crystal, system, method, remark, initial-state contribution to the In 1s binding energy shift from the average over In atoms in the defect-free film [eV], initial-state chemical shift of the In 1s XPS binding energy from the same atom's defect-free value [eV]
amorphous In-Ga-Zn oxide (In:Ga:Zn = 10:1:1), "In atom (bonded to 6 O; 3.75 Å from the defect) at an O vacancy (charge 0; the missing O was bonded to 4 In; nearest metals In at 1.7 Å, In at 2.0 Å, In at 2.5 Å, In at 2.9 Å and Zn at 3.7 Å)", r²SCAN, not checked against measurements; a learned potential made the glass; with the core hole its sign may differ, -0.03, 0.09